orthorhombic In2SrTe2Se2 (Cccm, orthorhombic), vanadium substitutional on In / the study of a defect in HSE06 (with r2SCAN+rVV10's lattice and size correction) / E_C − E_D (HSE06): 1.96 eV / E_A − E_VBM of the defect (HSE06): 1.59 eV / HSE06 energy separation between the deepest defect level and the nearest band edge: 0.59 eV